At the optB88-vdW level, Ce3Al (P63/mmc) shows a net moment of 0.56 μB/atom. According to r²SCAN+rVV10, KAg11V4O16 (Pbca) has an energy of formation of -1.38 eV/atom.